Calculated properties

Calculations on gaseous Zn(OH)2 (name: dihydroxozinc) with binary-encounter-Bethe (BEB) theory on Hartree-Fock orbitals with an ωB97M-V threshold (remark: not checked against measurements) yield a total electron-impact ionization cross section at 100 eV of 6.49 Å², a total electron-impact ionization cross section at 200 eV of 5.83 Å², a total electron-impact ionization cross section at 500 eV of 3.91 Å² and a total electron-impact ionization cross section at 1000 eV of 2.54 Å².
With binary-encounter-Bethe (BEB) theory on Hartree-Fock orbitals with an ωB97M-V threshold, we obtain for gaseous FeBr2 (name: iron dibromide) (remark: not checked against measurements; Hartree-Fock's electronic state may differ from DFT's) a total electron-impact ionization cross section at 100 eV of 10.4 Å², a total electron-impact ionization cross section at 200 eV of 8.07 Å², a total electron-impact ionization cross section at 500 eV of 4.75 Å² and a total electron-impact ionization cross section at 1000 eV of 2.90 Å².
Calculations on gaseous LaCl3(C2H4) (name: trichloro(ethylene)lanthanum) with binary-encounter-Bethe (BEB) theory on Hartree-Fock orbitals with an ωB97M-V threshold (remark: not checked against measurements; Hartree-Fock's electronic state may differ from DFT's) yield a total electron-impact ionization cross section at 100 eV of 18.3 Å², a total electron-impact ionization cross section at 200 eV of 14.2 Å², a total electron-impact ionization cross section at 500 eV of 8.16 Å² and a total electron-impact ionization cross section at 1000 eV of 4.91 Å².
With binary-encounter-Bethe (BEB) theory on Hartree-Fock orbitals with an ωB97M-V threshold, we obtain for gaseous ReO2F (name: fluorodioxorhenium) (remark: not checked against measurements; Hartree-Fock's electronic state may differ from DFT's) a total electron-impact ionization cross section at 100 eV of 7.33 Å², a total electron-impact ionization cross section at 200 eV of 6.49 Å², a total electron-impact ionization cross section at 500 eV of 4.16 Å² and a total electron-impact ionization cross section at 1000 eV of 2.62 Å².
With binary-encounter-Bethe (BEB) theory on Hartree-Fock orbitals with an ωB97M-V threshold, we obtain for gaseous GaO2 (name: gallium dioxide) (remark: not checked against measurements) a total electron-impact ionization cross section at 100 eV of 5.49 Å², a total electron-impact ionization cross section at 200 eV of 4.85 Å², a total electron-impact ionization cross section at 500 eV of 3.21 Å² and a total electron-impact ionization cross section at 1000 eV of 2.08 Å².
Calculations on gaseous NiCl(OH) (name: chloro(hydroxo)nickel) with binary-encounter-Bethe (BEB) theory on Hartree-Fock orbitals with an ωB97M-V threshold (remark: not checked against measurements; Hartree-Fock's electronic state may differ from DFT's) yield a total electron-impact ionization cross section at 100 eV of 7.65 Å², a total electron-impact ionization cross section at 200 eV of 6.52 Å², a total electron-impact ionization cross section at 500 eV of 4.16 Å² and a total electron-impact ionization cross section at 1000 eV of 2.63 Å².
Calculations on gaseous AlCl3(NHMe2) (name: trichloro(dimethylamine)aluminium) with binary-encounter-Bethe (BEB) theory on Hartree-Fock orbitals with an ωB97M-V threshold (remark: not checked against measurements) yield a total electron-impact ionization cross section at 100 eV of 18.4 Å², a total electron-impact ionization cross section at 200 eV of 14.4 Å², a total electron-impact ionization cross section at 500 eV of 8.31 Å² and a total electron-impact ionization cross section at 1000 eV of 5.00 Å².
Calculations on gaseous TiCl4(OMe2) (name: tetrachloro(dimethyl ether)titanium) with binary-encounter-Bethe (BEB) theory on Hartree-Fock orbitals with an ωB97M-V threshold (remark: not checked against measurements; Hartree-Fock's electronic state may differ from DFT's) yield a total electron-impact ionization cross section at 100 eV of 21.3 Å², a total electron-impact ionization cross section at 200 eV of 17.0 Å², a total electron-impact ionization cross section at 500 eV of 9.98 Å² and a total electron-impact ionization cross section at 1000 eV of 6.06 Å².
Calculations on gaseous P(CF3)3 (name: tris(trifluoromethyl)phosphine) with binary-encounter-Bethe (BEB) theory on Hartree-Fock orbitals with an ωB97M-V threshold (remark: not checked against measurements) yield a total electron-impact ionization cross section at 100 eV of 14.2 Å², a total electron-impact ionization cross section at 200 eV of 13.3 Å², a total electron-impact ionization cross section at 500 eV of 8.97 Å² and a total electron-impact ionization cross section at 1000 eV of 5.76 Å².
Calculations on gaseous MeCHO (name: acetaldehyde) with binary-encounter-Bethe (BEB) theory on Hartree-Fock orbitals with an ωB97M-V threshold (remark: not checked against measurements) yield a total electron-impact ionization cross section at 100 eV of 6.13 Å², a total electron-impact ionization cross section at 200 eV of 5.08 Å², a total electron-impact ionization cross section at 500 eV of 3.08 Å² and a total electron-impact ionization cross section at 1000 eV of 1.89 Å².
Calculations on gaseous NbFCl4 (name: tetrachlorofluoroniobium) with binary-encounter-Bethe (BEB) theory on Hartree-Fock orbitals with an ωB97M-V threshold (remark: not checked against measurements; Hartree-Fock's electronic state may differ from DFT's) yield a total electron-impact ionization cross section at 100 eV of 15.5 Å², a total electron-impact ionization cross section at 200 eV of 12.5 Å², a total electron-impact ionization cross section at 500 eV of 7.43 Å² and a total electron-impact ionization cross section at 1000 eV of 4.53 Å².
With binary-encounter-Bethe (BEB) theory on Hartree-Fock orbitals with an ωB97M-V threshold, we obtain for gaseous Ga(OAc)3 (name: tris(acetato)gallium) (remark: not checked against measurements) a total electron-impact ionization cross section at 100 eV of 22.9 Å², a total electron-impact ionization cross section at 200 eV of 19.6 Å², a total electron-impact ionization cross section at 500 eV of 12.3 Å² and a total electron-impact ionization cross section at 1000 eV of 7.73 Å².
With binary-encounter-Bethe (BEB) theory on Hartree-Fock orbitals with an ωB97M-V threshold, we obtain for gaseous SiF3(OiPr) (name: trifluoro(isopropoxy)silane) (remark: not checked against measurements) a total electron-impact ionization cross section at 100 eV of 13.2 Å², a total electron-impact ionization cross section at 200 eV of 11.4 Å², a total electron-impact ionization cross section at 500 eV of 7.19 Å² and a total electron-impact ionization cross section at 1000 eV of 4.49 Å².
With binary-encounter-Bethe (BEB) theory on Hartree-Fock orbitals with an ωB97M-V threshold, we obtain for gaseous W(tBu)F5 (name: (tert-butyl)pentafluorotungsten) (remark: not checked against measurements; Hartree-Fock's electronic state may differ from DFT's) a total electron-impact ionization cross section at 100 eV of 17.3 Å², a total electron-impact ionization cross section at 200 eV of 15.2 Å², a total electron-impact ionization cross section at 500 eV of 9.65 Å² and a total electron-impact ionization cross section at 1000 eV of 6.06 Å².
Calculations on gaseous FCO (name: fluoroformyl radical) with binary-encounter-Bethe (BEB) theory on Hartree-Fock orbitals with an ωB97M-V threshold (remark: not checked against measurements) yield a total electron-impact ionization cross section at 100 eV of 3.62 Å², a total electron-impact ionization cross section at 200 eV of 3.30 Å², a total electron-impact ionization cross section at 500 eV of 2.16 Å² and a total electron-impact ionization cross section at 1000 eV of 1.37 Å².
With binary-encounter-Bethe (BEB) theory on Hartree-Fock orbitals with an ωB97M-V threshold, we obtain for gaseous 1-C4F8 (name: octafluoro-1-butene) (remark: not checked against measurements) a total electron-impact ionization cross section at 100 eV of 12.3 Å², a total electron-impact ionization cross section at 200 eV of 11.7 Å², a total electron-impact ionization cross section at 500 eV of 7.97 Å² and a total electron-impact ionization cross section at 1000 eV of 5.13 Å².